DFT results

Formula & Space group & System & Theory & Remark & Result \\
\hline
orthorhombic barium mercury selenide BaHgSe2 & Pmc21 & missing Hg atom, 2b site (0.5, 0.14, 0.51) & HSE & - & (2+/0) defect level above the top of the valence band 0.64 eV; (2+/0) defect level below the bottom of the conduction band 0.93 eV; (0/2-) defect level above the top of the valence band 0.72 eV; (0/2-) defect level below the bottom of the conduction band 0.84 eV \\
trigonal calcium iridium phosphide CaIr2P2 & P3221 & Se substitutional on P & r²SCAN with HSE06 band edges & further charges may be stable & (+/-) defect level above the top of the valence band 0.56 eV; (+/-) defect level below the bottom of the conduction band 0.16 eV \\
tetragonal strontium sulfide SrS3 & P-421m & O substitutional on S, 4e (0.18, 0.68, 0.47) & HSE & - & (+/0) defect level above the top of the valence band 0.46 eV; (+/0) defect level below the bottom of the conduction band 2.13 eV \\
monoclinic Si2SeS3 & Cm & missing S atom, 2a (0.89, 0, 0.1) & r²SCAN+rVV10 with HSE06 band edges & - & (0/-) defect level above the top of the valence band 3.19 eV; (0/-) defect level below the bottom of the conduction band 0.30 eV \\
tetragonal Al2BeSiN4 & I-42m & C substitutional on N & DD-RSH-CAM & - & (3+/+) defect level above the top of the valence band 0.67 eV; (3+/+) defect level below the bottom of the conduction band 4.99 eV; (+/0) defect level above the top of the valence band 1.74 eV; (+/0) defect level below the bottom of the conduction band 3.92 eV; (0/-) defect level above the top of the valence band 2.70 eV; (0/-) defect level below the bottom of the conduction band 2.96 eV \\
Ta2Pd3Se8 & Pbam & Mo on Ta's site & r²SCAN with HSE06 band edges & - & (+/0) defect level above the top of the valence band 0.80 eV; (+/0) defect level below the bottom of the conduction band 0.43 eV \\
Mg8B5N10I & Imma & B vacancy, site 8h at 0 0.11 0.1 & r²SCAN with HSE06 band edges & - & (3+/2+) defect level above the top of the valence band 0.42 eV; (3+/2+) defect level below the bottom of the conduction band 3.51 eV; (2+/+) defect level above the top of the valence band 2.08 eV; (2+/+) defect level below the bottom of the conduction band 1.85 eV; (+/0) defect level above the top of the valence band 2.52 eV; (+/0) defect level below the bottom of the conduction band 1.41 eV \\
In2AlSb3 & I-4m2 & Sb vacancy, site 2c at 0 0.5 0.25 & r²SCAN+rVV10 with HSE06 band edges & further charges may be stable & (+/-) defect level above the top of the valence band 0.25 eV; (+/-) defect level below the bottom of the conduction band 0.68 eV; (-/3-) defect level above the top of the valence band 0.91 eV; (-/3-) defect level below the bottom of the conduction band 0.03 eV \\